DFT results

Calculations on magnesium indium zirconium nitride (MgIn2ZrN4) [I-42m] with PBEsol+SOC yield a computed bandgap of 1.36 eV.